Simulation summary

| Compound | Symmetry | Case | Theory | Remark | Result |
|---|---|---|---|---|---|
| monoclinic HfO2 | P21/c | F_i, total magnetization (μB): 1 for q = 0, 0 for q = -1, metastable minimum for q = 0 | HSE06 | from an extrapolated curve; such barriers missed their lab check, and real ones can be far lower | Marcus capture barrier (electron capture at charge 0) 1.43 eV |
| Si | - | Ni_Si, overall spin moment 1 μB when the defect charge is +1, 0 μB when it is 0 | r2SCAN | the spin is unsure; such barriers missed their lab check, and real ones can be far lower | Marcus capture barrier (electron capture at charge +1) 0.83 eV; classical capture barrier from the configuration-coordinate curves (hole capture at charge 0) 0.00 eV; Marcus capture barrier (hole capture at charge 0) 0.00 eV |